orthorhombic BaLa<sub>2</sub>O<sub>4</sub> (Cmcm), neutral La on the Ba site (La<sub>Ba</sub>), simulation box of 28 atoms / DFT-HSE06 / theoretical largest spacing between adjacent energy levels near the Fermi level 3.667 eV / theoretical energy gap between occupied and unoccupied states 0.000 eV
clausthalite (PbSe), substitutional N on the Se site (N<sub>Se</sub>), 1-in-16 replacement / SevenNet-l3i5 (machine-learned potential) / ΔE<sub>sub</sub> 3.2 eV
monoclinic In<sub>5</sub>GaN<sub>4</sub>As<sub>2</sub> (Cm), neutral Li interstitial (Li<sub>i</sub>), simulation box of 24 atoms / DFT-PBEsol (remark: doubtful: it relaxed to a cell whose proportions differ from the given one's by over 8%) / average DOS within approximately ±0.4 eV of the Fermi level 0.106 states/eV per atom
MgYAuAg (F-43m), (110) surface, 4.9 Å film / DFT-HSE06 (remark: doubtful: it includes the strain energy of another functional's geometry) / surface energy γ 1.0 J/m²